Simulation summary

HSEsol gives Hf2PdAl3 (P63/mmc) a DOS near E_F (about ±0.4 eV) of 0.604 states/eV per atom.
r²SCAN+rVV10+SOC predicts that SrMgAu2Ge2 (C2/m) (remark: doubtful) has a DOS near E_F (about ±0.4 eV) of 0.363 states/eV per atom.
HSE06 predicts that A15 V3Au (Pm-3n) has a DOS near E_F (about ±0.4 eV) of 0.826 states/eV per atom.
mBEEF predicts that a neutral Pt-on-Au antisite in BaMg2PtAu (I4mm) (25-atom host supercell) has a DOS near E_F (about ±0.4 eV) of 0.391 states/eV per atom.
HSE06 predicts that a neutral Y vacancy (8-fold site) in Y5Sb3 (P63/mcm) (32-atom host supercell) has a DOS near E_F (about ±0.4 eV) of 0.581 states/eV per atom.
HSE12 predicts that a Sc substitutional on Zr in ZrNbAl4 (F-43m) (1/4 substitution) has a DOS near E_F (about ±0.4 eV) of 0.275 states/eV per atom.
MS0 gives Pd substituting for Ag (next to 5 Ag, 4 Sc and 1 Ti) in ScTiAg4 (P4/mmm) (1 in 16) a DOS near E_F (about ±0.4 eV) of 0.399 states/eV per atom, a spin polarisation near the Fermi level of 8.62 %, a net spin magnetisation per cell of 3.349 μ_B and a maximum site-projected spin moment of 0.776 μ_B.
HSE06 gives a Co substitutional on Al (11-fold site) in Fe5Al8 (I-43m) (1/16 substitution) a DOS near E_F (about ±0.4 eV) of 0.292 states/eV per atom, a spin polarisation near the Fermi level of -24.29 %, a net spin magnetisation per cell of 22.04 μ_B and a maximum site-projected spin moment of 2.842 μ_B.
PBEsol gives V2TiMoO8 (Immm) a DOS near E_F (about ±0.4 eV) of 0.543 states/eV per atom, a spin polarisation near the Fermi level of 50.80 %, a G_VRH of 109.1 GPa, a Hill Young's modulus E_H of 284.1 GPa, a maximum site-projected spin moment of 1.040 μ_B and a Poisson's ratio (Hill) of 0.302.
mBEEF predicts that TiWMo4Cr2C8 (Fmm2) has a DOS near E_F (about ±0.4 eV) of 0.446 states/eV per atom.
vdW-DF3-opt1 gives a neutral Ni vacancy in CaNiCuSi2 (I-4m2) (25-atom cell) a DOS near E_F (about ±0.4 eV) of 0.475 states/eV per atom.
HSEsol gives Cu substituting for Pt in Sr2CaPt6PdB2 (C2/m) (1 in 18) a DOS near E_F (about ±0.4 eV) of 0.197 states/eV per atom.
HSE06 predicts that a Cd substitutional on Ga (site 2 of 3) in Ca2Ir3ZnGa4 (P-4m2) (1/16 substitution) has a DOS near E_F (about ±0.4 eV) of 0.364 states/eV per atom.
PBEsol predicts that a neutral Hf vacancy in MgHfRhGa (F-43m) (32-atom host supercell) has a DOS near E_F (about ±0.4 eV) of 0.510 states/eV per atom.
v2-sregTM predicts that In9SnBi2 (P4/mmm) has a DOS near E_F (about ±0.4 eV) of 0.535 states/eV per atom.
HSE06 gives a neutral Zn vacancy in Au6ZnGa (C2/m) (32-atom host supercell) (remark: doubtful) a DOS near E_F (about ±0.4 eV) of 0.217 states/eV per atom.